Calculated properties

When InGaAl2Sb4 (P-4m2) is calculated with DFT (r2SCAN), the CBM effective mass is 0.13 mₑ.
We ran DFT (PBEsol) on Cs2InGaSe4 (C2) and found that its CBM effective mass is 0.27 mₑ.
When BaSr4N2Se2 (C2/m) is calculated with r²SCAN+D3(BJ), the CBM effective mass is 0.30 mₑ.
We ran TASK on BaInAlTe4 (P4/nbm) and found that its CBM effective mass is 0.25 mₑ.